Computed values

Task: estimate the HSE06 with independent particles, at long wavelengths result for the magnesium palladium oxide MgPdO3 (R-3, rhombohedral) (wavelength: 193).
Answer: HSE06 independent-particle refractive index in the long-wavelength limit 2.43 and Δn(ω→0) (IPA on HSE06 bands) 0.067

Task: estimate the HSE06 with independent particles, at long wavelengths result for the magnesium nickel oxide MgNiO3 (R-3, rhombohedral) (wavelength: 193).
Answer: HSE06 independent-particle refractive index in the long-wavelength limit 2.47 and Δn(ω→0) (IPA on HSE06 bands) 0.103

Q: What does HSE06 with independent particles, at long wavelengths give for zinc sulfide (P42/mnm, tetragonal) (wavelength: 193)?
A: The HSE06 independent-particle refractive index in the long-wavelength limit is 2.18 and the Δn(ω→0) (IPA on HSE06 bands) is 0.009.
Experimentally, ZnS (sphalerite, F-43m) has a refractive index of 2.368 (visible). Experimentally, ZnS (wurtzite, P63mc) has a size of the birefringence of 0.004 (single crystal, at 1400 nm).

Q: What does HSE06 with independent particles, at long wavelengths give for PtGaIrSiS2 (P21, monoclinic) (wavelength: 248)?
A: The HSE06 independent-particle refractive index in the long-wavelength limit is 3.48 and the Δn(ω→0) (IPA on HSE06 bands) is 0.186.

Q: What does HSE06 with independent particles, at long wavelengths give for the manganese titanium oxide MnTiO4 (Cmmm, orthorhombic) (wavelength: 193)?
A: The HSE06 independent-particle refractive index in the long-wavelength limit is 2.51 and the Δn(ω→0) (IPA on HSE06 bands) is 0.194.

Task: estimate the HSE06 with independent particles, at long wavelengths result for CaBeAsP (P21/m, monoclinic) (wavelength: 248).
Answer: HSE06 independent-particle refractive index in the long-wavelength limit 3.07 and Δn(ω→0) (IPA on HSE06 bands) 0.250

Task: estimate the HSE06 with independent particles, at long wavelengths result for rock-salt strontium telluride (Fm-3m, cubic) (wavelength: 589).
Answer: HSE06 independent-particle refractive index in the long-wavelength limit 2.30 and Δn(ω→0) (IPA on HSE06 bands) 0.000
Experimentally, it has a refractive index of 2.408 (at 589 nm).

Q: What does HSE06 with independent particles, at long wavelengths give for Ga4SnGeTe2 (I-42m, tetragonal) (wavelength: 248)?
A: The HSE06 independent-particle refractive index in the long-wavelength limit is 3.46 and the Δn(ω→0) (IPA on HSE06 bands) is 0.052.

Task: estimate the HSE06 with independent particles, at long wavelengths result for Mg2AsI6Br (P-1, triclinic) (wavelength: 589).
Answer: HSE06 independent-particle refractive index in the long-wavelength limit 2.19 and Δn(ω→0) (IPA on HSE06 bands) 0.142

Task: estimate the HSE06 with independent particles, at long wavelengths result for Ba2Sr2AsPH2 (P21, monoclinic) (wavelength: 1550).
Answer: HSE06 independent-particle refractive index in the long-wavelength limit 2.48 and Δn(ω→0) (IPA on HSE06 bands) 0.069

Task: estimate the HSE06 with independent particles, at long wavelengths result for MoO3 (R3c) (wavelength: 193).
Answer: HSE06 independent-particle refractive index in the long-wavelength limit 2.28 and Δn(ω→0) (IPA on HSE06 bands) 0.292
In experiments on MoO3 (Pnma), the refractive index is 2.3.